DFT results

crystal; functional; remark; result
tetragonal Pt2Si (112)/rhombohedral AlF3 (10-14) contact, fit 3; r²SCAN+rVV10 with HSE06 band edges; this method failed a lab check: a barrier's change between two metals on one substrate; "φ_Bn 4.12 eV; φ_Bp 6.63 eV"
B1 MgO (100)/body-centered cubic Ag3PO4 (100) interface; r²SCAN+rVV10; -; "work per unit area to separate the interface into two free surfaces 0.959 J m⁻²; minimum atom–atom distance between film and substrate 2.11 Å; interface dipole Δ -0.274 eV"